Simulation summary

RPBE on r²SCAN geometries run on Ni3Si (trinickel silicide) in Pm-3m, #221, dissolved Mo, element-rich limits at μi = μi(pure element) or where a vacancy formation energy reaches zero, other compounds neglected (remark: the same calculation in r2SCAN missed its lab check; this route is in doubt) finished: equilibrium activation energy Q for diffusion via Ni vacancies in the Ni-rich limit, measured from its lowest-energy site = 3.48 eV, Q (V_Ni mechanism, equilibrium, Si-rich, from the most stable site) = 1.54 eV
PBEsol on r²SCAN geometries run on Ni2Al3 in P-3m1, #164, dissolved Ge, element-rich limits at μi = μi(pure element) or where a vacancy formation energy reaches zero, other compounds neglected (remark: the same calculation in r2SCAN missed its lab check; this route is in doubt) finished: equilibrium activation energy Q for diffusion via Ni vacancies in the Ni-rich limit, measured from its lowest-energy site = 7.27 eV, Q (V_Al mechanism, equilibrium, Ni-rich, from the most stable site) = 2.64 eV, Q (V_Ni mechanism, equilibrium, Al-rich, from the most stable site) = 3.13 eV, equilibrium activation energy Q for diffusion via Al vacancies in the Al-rich limit, measured from its lowest-energy site = 3.67 eV